First-principles data

We ran r2SCAN on an O vacancy (charge +1; the missing O was bonded to 1 In and 2 Ga; nearest metals Ga at 1.7 Å, In at 2.2 Å, Ga at 2.5 Å, Zn at 3.0 Å and Ga at 3.5 Å) in low-density amorphous structure of InGaZnO4 at 5.53 grams per cubic centimetre (remark: not checked against measurements; a learned potential made the glass; it may ionize in a larger cell; this form is never the stable one in HSE06) and found that its standard deviation of the full EPR spectrum due to In, Ga and H hyperfine splittings is 98.3 mT, its residual In, Ga and H hyperfine-induced ESR width without the dominant nucleus (SD of the full spectrum about its centre) is 66.8 mT and its spin-density participation ratio normalised to a cell of about 170 atoms is 0.043.
We ran r2SCAN on an O vacancy (charge +1; the missing O was bonded to 2 Ga and 1 Zn; nearest metals Zn at 1.8 Å, Ga at 1.9 Å, Ga at 2.3 Å, Zn at 2.8 Å and Ga at 3.4 Å) in non-crystalline Ga-Zn oxide of metal composition Ga:Zn = 1:2 (remark: not checked against measurements; a learned potential made the glass; it may ionize in a larger cell; this form is never the stable one in HSE06) and found that its standard deviation of the full EPR spectrum due to In, Ga and H hyperfine splittings is 57.2 mT, its residual In, Ga and H hyperfine-induced ESR width without the dominant nucleus (SD of the full spectrum about its centre) is 4.2 mT and its spin-density participation ratio normalised to a cell of about 160 atoms is 0.056.
We ran LAK on r2SCAN geometries on an O vacancy (charge +1; the missing O was bonded to 2 In, 1 Ga and 1 Zn; nearest metals Ga at 2.0 Å, Zn at 2.5 Å, In at 2.7 Å, In at 3.1 Å and In at 3.6 Å) in amorphous InGaZnO_x (In/Ga/Zn molar ratio 3/2/1) (remark: not checked against measurements; a learned potential made the glass; it may ionize in a larger cell; this form is never the stable one in HSE06) and found that its standard deviation of the full EPR spectrum due to In, Ga and H hyperfine splittings is 89.9 mT, its residual In, Ga and H hyperfine-induced ESR width without the dominant nucleus (SD of the full spectrum about its centre) is 38.4 mT and its spin-density participation ratio normalised to a cell of about 170 atoms is 0.038.
We ran r2SCAN on interstitial H (charge 0; as H on metal; nearest metals Zn at 1.9 Å, Ga at 2.7 Å, Ga at 3.0 Å, Ga at 3.2 Å and Zn at 3.4 Å) in amorphous InGaZnO_x (In/Ga/Zn molar ratio 1/2/1) (remark: not checked against measurements; a learned potential made the glass; the structure isn't a minimum in HSE06; this form is never the stable one in HSE06) and found that its standard deviation of the full EPR spectrum due to In, Ga and H hyperfine splittings is 20.9 mT, its residual In, Ga and H hyperfine-induced ESR width without the dominant nucleus (SD of the full spectrum about its centre) is 2.0 mT and its spin-density participation ratio normalised to a cell of about 170 atoms is 0.018.
We ran LAK on r2SCAN geometries on an O vacancy (charge +1; the missing O was bonded to 1 In and 2 Ga; nearest metals Ga at 1.8 Å, Ga at 2.0 Å, In at 2.3 Å, Ga at 3.4 Å and Zn at 3.6 Å) in amorphous InGaZnO_x (In/Ga/Zn molar ratio 2/3/1) (remark: not checked against measurements; a learned potential made the glass; this form is never the stable one in HSE06) and found that its standard deviation of the full EPR spectrum due to In, Ga and H hyperfine splittings is 80.4 mT, its residual In, Ga and H hyperfine-induced ESR width without the dominant nucleus (SD of the full spectrum about its centre) is 14.6 mT and its spin-density participation ratio normalised to a cell of about 170 atoms is 0.041.
We ran HSE06 on r2SCAN geometries on an O vacancy holding one H (charge 0; as H on metal; the missing O was bonded to 3 Ga; nearest metals Ga at 1.6 Å, Ga at 2.0 Å, Ga at 2.1 Å, Ga at 3.3 Å and Ga at 3.4 Å) in amorphous Ga2O3 (remark: not checked against measurements; a learned potential made the glass; this form is never the stable one in HSE06) and found that its standard deviation of the full EPR spectrum due to In, Ga and H hyperfine splittings is 83.2 mT, its residual In, Ga and H hyperfine-induced ESR width without the dominant nucleus (SD of the full spectrum about its centre) is 38.5 mT and its spin-density participation ratio normalised to a cell of about 180 atoms is 0.045.
We ran r2SCAN on an O vacancy (charge +1; the missing O was bonded to 3 Ga; nearest metals Ga at 1.5 Å, Ga at 1.9 Å, Ga at 2.1 Å, Ga at 3.2 Å and Ga at 3.5 Å) in amorphous In-Ga oxide (In:Ga = 1:5) (remark: not checked against measurements; a learned potential made the glass; this form is never the stable one in HSE06) and found that its standard deviation of the full EPR spectrum due to In, Ga and H hyperfine splittings is 86.8 mT, its residual In, Ga and H hyperfine-induced ESR width without the dominant nucleus (SD of the full spectrum about its centre) is 15.4 mT and its spin-density participation ratio normalised to a cell of about 180 atoms is 0.035.
When interstitial H (charge 0; as H on metal; nearest metals Zn at 1.7 Å, Ga at 2.8 Å, Ga at 2.8 Å, Zn at 3.0 Å and Zn at 3.1 Å) in amorphous InGaZnO_x (In/Ga/Zn molar ratio 1/3/2) is calculated with LAK on r2SCAN geometries (remark: not checked against measurements; a learned potential made the glass; the structure isn't a minimum in HSE06; this form is never the stable one in HSE06), the standard deviation of the full EPR spectrum due to In, Ga and H hyperfine splittings is 18.6 mT, the residual In, Ga and H hyperfine-induced ESR width without the dominant nucleus (SD of the full spectrum about its centre) is 2.7 mT and the spin-density participation ratio normalised to a cell of about 170 atoms is 0.029.
We ran HSE06 on r2SCAN geometries on an O vacancy (charge +1; the missing O was bonded to 3 Ga; nearest metals Ga at 1.8 Å, Ga at 2.5 Å, Ga at 2.7 Å, In at 3.0 Å and Ga at 3.3 Å) in non-crystalline In-Ga oxide of metal composition In:Ga = 1:1 (remark: not checked against measurements; a learned potential made the glass; it may ionize in a larger cell; this form is never the stable one in HSE06) and found that its standard deviation of the full EPR spectrum due to In, Ga and H hyperfine splittings is 97.6 mT, its residual In, Ga and H hyperfine-induced ESR width without the dominant nucleus (SD of the full spectrum about its centre) is 34.0 mT and its spin-density participation ratio normalised to a cell of about 180 atoms is 0.031.
We ran r2SCAN on interstitial H (charge 0; as H on metal; nearest metals In at 1.9 Å, Ga at 2.0 Å, Zn at 2.4 Å, In at 3.5 Å and Zn at 3.6 Å) in amorphous In-Ga-Zn oxide (In:Ga:Zn = 3:1:1) (remark: not checked against measurements; a learned potential made the glass; the structure isn't a minimum in HSE06; this form is never the stable one in HSE06) and found that its standard deviation of the full EPR spectrum due to In, Ga and H hyperfine splittings is 29.9 mT, its residual In, Ga and H hyperfine-induced ESR width without the dominant nucleus (SD of the full spectrum about its centre) is 13.4 mT and its spin-density participation ratio normalised to a cell of about 170 atoms is 0.028.
We ran r2SCAN on interstitial H (charge 0; as H on metal; nearest metals Zn at 1.8 Å, In at 2.0 Å, In at 2.7 Å, Zn at 2.9 Å and Zn at 3.6 Å) in amorphous InGaZnO_x (In/Ga/Zn molar ratio 5/1/3) (remark: not checked against measurements; a learned potential made the glass; the structure isn't a minimum in HSE06; this form is never the stable one in HSE06) and found that its standard deviation of the full EPR spectrum due to In, Ga and H hyperfine splittings is 17.0 mT, its residual In, Ga and H hyperfine-induced ESR width without the dominant nucleus (SD of the full spectrum about its centre) is 11.1 mT and its spin-density participation ratio normalised to a cell of about 170 atoms is 0.048.
We ran r2SCAN on an O vacancy (charge +1; the missing O was bonded to 2 In and 2 Zn; nearest metals In at 2.0 Å, Zn at 2.3 Å, Zn at 2.5 Å, In at 2.7 Å and Zn at 3.2 Å) in non-crystalline In-Zn oxide of metal composition In:Zn = 1:2 (remark: not checked against measurements; a learned potential made the glass; it may ionize in a larger cell; this form is never the stable one in HSE06) and found that its standard deviation of the full EPR spectrum due to In, Ga and H hyperfine splittings is 196.8 mT, its residual In, Ga and H hyperfine-induced ESR width without the dominant nucleus (SD of the full spectrum about its centre) is 13.6 mT and its spin-density participation ratio normalised to a cell of about 160 atoms is 0.077.
When an O vacancy (charge +1; the missing O was bonded to 1 In and 3 Zn; nearest metals In at 1.6 Å, Zn at 2.0 Å, Zn at 2.2 Å, Zn at 2.6 Å and Zn at 3.0 Å) in amorphous InGaZnO_x (In/Ga/Zn molar ratio 5/1/6) is calculated with r2SCAN (remark: not checked against measurements; a learned potential made the glass; this form is never the stable one in HSE06), the standard deviation of the full EPR spectrum due to In, Ga and H hyperfine splittings is 268.7 mT, the residual In, Ga and H hyperfine-induced ESR width without the dominant nucleus (SD of the full spectrum about its centre) is 8.3 mT and the spin-density participation ratio normalised to a cell of about 160 atoms is 0.061.
We ran HSE06 on r2SCAN geometries on interstitial H (charge 0; as H on metal; nearest metals Zn at 1.7 Å, In at 2.3 Å, Zn at 2.4 Å, Zn at 2.6 Å and In at 3.2 Å) in non-crystalline In-Zn oxide of metal composition In:Zn = 2:1 (remark: not checked against measurements; a learned potential made the glass; the structure isn't a minimum in HSE06; this form is never the stable one in HSE06) and found that its standard deviation of the full EPR spectrum due to In, Ga and H hyperfine splittings is 22.6 mT, its residual In, Ga and H hyperfine-induced ESR width without the dominant nucleus (SD of the full spectrum about its centre) is 15.6 mT and its spin-density participation ratio normalised to a cell of about 170 atoms is 0.037.
When an O vacancy (charge +1; the missing O was bonded to 3 Ga; nearest metals Ga at 1.9 Å, Ga at 2.0 Å, Ga at 2.5 Å, In at 3.2 Å and Ga at 3.3 Å) in non-crystalline In-Ga oxide of metal composition In:Ga = 1:2 is calculated with LAK on r2SCAN geometries (remark: not checked against measurements; a learned potential made the glass; it may ionize in a larger cell; this form is never the stable one in HSE06), the standard deviation of the full EPR spectrum due to In, Ga and H hyperfine splittings is 116.3 mT, the residual In, Ga and H hyperfine-induced ESR width without the dominant nucleus (SD of the full spectrum about its centre) is 18.6 mT and the spin-density participation ratio normalised to a cell of about 180 atoms is 0.030.
We ran HSE06 on r2SCAN geometries on an O vacancy (charge +1; the missing O was bonded to 2 Ga and 1 Zn; nearest metals Ga at 1.7 Å, Ga at 2.2 Å, Ga at 3.1 Å, Zn at 3.3 Å and Zn at 3.4 Å) in amorphous InGaZnO_x (In/Ga/Zn molar ratio 1/1/2) (remark: not checked against measurements; a learned potential made the glass; this form is never the stable one in HSE06) and found that its standard deviation of the full EPR spectrum due to In, Ga and H hyperfine splittings is 68.9 mT, its residual In, Ga and H hyperfine-induced ESR width without the dominant nucleus (SD of the full spectrum about its centre) is 31.7 mT and its spin-density participation ratio normalised to a cell of about 160 atoms is 0.044.
We ran LAK on r2SCAN geometries on an O vacancy (charge +1; the missing O was bonded to 2 Ga and 1 Zn; nearest metals Ga at 1.6 Å, Zn at 2.0 Å, Ga at 2.9 Å, Zn at 3.0 Å and Ga at 3.4 Å) in amorphous Ga-Zn oxide (Ga:Zn = 1:5) (remark: not checked against measurements; a learned potential made the glass; this form is never the stable one in HSE06) and found that its standard deviation of the full EPR spectrum due to In, Ga and H hyperfine splittings is 79.3 mT, its residual In, Ga and H hyperfine-induced ESR width without the dominant nucleus (SD of the full spectrum about its centre) is 0.6 mT and its spin-density participation ratio normalised to a cell of about 150 atoms is 0.046.
When an O vacancy holding one H (charge 0; as H on metal; the missing O was bonded to 3 Ga; nearest metals Ga at 1.7 Å, Ga at 2.2 Å, Ga at 2.4 Å, Ga at 3.1 Å and Zn at 3.5 Å) in non-crystalline Ga-Zn oxide of metal composition Ga:Zn = 5:1 is calculated with LAK on r2SCAN geometries (remark: not checked against measurements; a learned potential made the glass; this form is never the stable one in HSE06), the standard deviation of the full EPR spectrum due to In, Ga and H hyperfine splittings is 160.3 mT, the residual In, Ga and H hyperfine-induced ESR width without the dominant nucleus (SD of the full spectrum about its centre) is 8.8 mT and the spin-density participation ratio normalised to a cell of about 170 atoms is 0.022.
We ran r2SCAN on an O vacancy (charge +1; the missing O was bonded to 3 In and 1 Zn; nearest metals In at 2.3 Å, In at 2.4 Å, Zn at 2.5 Å, In at 2.8 Å and Ga at 3.0 Å) in amorphous InGaZnO_x (In/Ga/Zn molar ratio 2/1/3) (remark: not checked against measurements; a learned potential made the glass; this form is never the stable one in HSE06) and found that its standard deviation of the full EPR spectrum due to In, Ga and H hyperfine splittings is 487.4 mT, its residual In, Ga and H hyperfine-induced ESR width without the dominant nucleus (SD of the full spectrum about its centre) is 5.0 mT and its spin-density participation ratio normalised to a cell of about 160 atoms is 0.041.
When interstitial H (charge 0; as H on metal; nearest metals Zn at 1.7 Å, In at 2.3 Å, Zn at 2.5 Å, Ga at 2.6 Å and Ga at 3.2 Å) in amorphous In-Ga-Zn oxide (In:Ga:Zn = 1:3:6) is calculated with LAK on r2SCAN geometries (remark: not checked against measurements; a learned potential made the glass; the structure isn't a minimum in HSE06; this form is never the stable one in HSE06), the standard deviation of the full EPR spectrum due to In, Ga and H hyperfine splittings is 23.2 mT, the residual In, Ga and H hyperfine-induced ESR width without the dominant nucleus (SD of the full spectrum about its centre) is 14.2 mT and the spin-density participation ratio normalised to a cell of about 150 atoms is 0.038.
When an O vacancy (charge +1) in non-crystalline In-Zn oxide of metal composition In:Zn = 1:5 is calculated with r2SCAN (remark: not checked against measurements; a learned potential made the glass; such forms are almost never the stable ones; most sites may ionize in a larger cell), the site-averaged root-mean-square width of the overall ESR hyperfine envelope from In, Ga and H nuclei (11 sites) is 108.1 mT, the square root of the second central moment of the full In, Ga and H EPR hyperfine pattern, minimum over 11 sites is 3.1 mT, the rms width of the whole ESR spectrum from In, Ga and H hyperfine splittings (largest of 11 sites) is 391.9 mT and the 1σ variation in the total rms hyperfine broadening of the ESR spectrum by In, Ga and H nuclei over 11 sites is 131.3 mT.
We ran HSE06 on r2SCAN geometries on an O vacancy holding one H (charge 0; as H on metal; the missing O was bonded to 1 Ga and 3 Zn; nearest metals Zn at 1.7 Å, Zn at 2.0 Å, Ga at 2.2 Å, Zn at 2.7 Å and Ga at 3.3 Å) in non-crystalline Ga-Zn oxide of metal composition Ga:Zn = 1:1 (remark: not checked against measurements; a learned potential made the glass; this form is never the stable one in HSE06) and found that its standard deviation of the full EPR spectrum due to In, Ga and H hyperfine splittings is 60.8 mT, its residual In, Ga and H hyperfine-induced ESR width without the dominant nucleus (SD of the full spectrum about its centre) is 2.6 mT and its spin-density participation ratio normalised to a cell of about 160 atoms is 0.036.
When an O vacancy (charge +1; the missing O was bonded to 2 In and 2 Zn; nearest metals In at 2.0 Å, Zn at 2.2 Å, Zn at 2.6 Å, In at 3.2 Å and In at 3.5 Å) in amorphous InGaZnO_x (In/Ga/Zn molar ratio 4/2/3) is calculated with HSE06 on r2SCAN geometries (remark: not checked against measurements; a learned potential made the glass; it may ionize in a larger cell; this form is never the stable one in HSE06), the standard deviation of the full EPR spectrum due to In, Ga and H hyperfine splittings is 430.1 mT, the residual In, Ga and H hyperfine-induced ESR width without the dominant nucleus (SD of the full spectrum about its centre) is 66.3 mT and the spin-density participation ratio normalised to a cell of about 170 atoms is 0.059.
We ran LAK on r2SCAN geometries on interstitial H (charge 0; with a neutral H atom or a hole on O) in non-crystalline In-Zn oxide of metal composition In:Zn = 1:3 (remark: not checked against measurements; a learned potential made the glass; such forms are almost never the stable ones; some sites aren't minima in HSE06; most sites ionize in HSE06) and found that its site-averaged root-mean-square width of the overall ESR hyperfine envelope from In, Ga and H nuclei (11 sites) is 14.9 mT, its square root of the second central moment of the full In, Ga and H EPR hyperfine pattern, minimum over 11 sites is 9.6 mT, its rms width of the whole ESR spectrum from In, Ga and H hyperfine splittings (largest of 11 sites) is 20.2 mT and its 1σ variation in the total rms hyperfine broadening of the ESR spectrum by In, Ga and H nuclei over 11 sites is 3.1 mT.